Calculated properties

LiAlSi2 (Imm2) by r2SCAN => mass density 2.07 g/cm^3, energy relative to competing phases 73 meV atom⁻¹
scandium niobium fluoride (ScNbF7) (Imma, no. 74) by r2SCAN+rVV10 => mass density 3.11 g/cm^3, energy relative to competing phases 51 meV atom⁻¹, cohesive energy Ec 5.58 eV per atom
barium calcium lanthanum fluoride (BaCaLaF7) (P21/c, no. 14), no spin by r2SCAN+U => mass density 4.89 g/cm^3
manganese iron fluoride (Mn2FeF6) (P42/mnm, no. 136) by r2SCAN => mass density 4.08 g/cm^3, energy relative to competing phases 2 meV atom⁻¹, cohesive energy Ec 4.54 eV per atom
Ti8AlC4 (I4/m) by r2SCAN => mass density 4.36 g/cm^3, energy relative to competing phases 34 meV atom⁻¹, cohesive energy Ec 6.25 eV per atom, electronic density of states at the Fermi level N(EF) 0.59 per eV per atom
NiZr2O5 (C2/c) by r2SCAN+U => mass density 6.43 g/cm^3, energy relative to competing phases 49 meV atom⁻¹
strontium scandium oxide (Sr4ScO5) (P-3m1, no. 164) by r2SCAN => mass density 4.46 g/cm^3, energy relative to competing phases 76 meV atom⁻¹, cohesive energy Ec 5.53 eV per atom, electronic density of states at the Fermi level N(EF) 0.10 per eV per atom
TaNF2 (P4/nmm, no. 129) by r2SCAN+rVV10 => mass density 8.43 g/cm^3, energy relative to competing phases 204 meV atom⁻¹, cohesive energy Ec 6.14 eV per atom